First-principles data

paraguanajuatite (Bi2Se3), Cl_{i} defect
functional: r2SCAN+rVV10 with HSE06 band edges
remark: a lower state may be missing; this method missed its lab check
highest stable charge: 1 e